Formula  Symmetry  Case  Functional  N(E) within ~0.4 eV of E_F [states/eV per atom]  Spin polarization near E_F [%]  Total spin moment per cell [μB]  Highest spin moment of any atom [μB]
tetragonal Pd2Fe3  P4/mmm  Pt_Pd (site 2 of 2), 25% Pt doping  WC  0.810  -56.93  18.86  3.045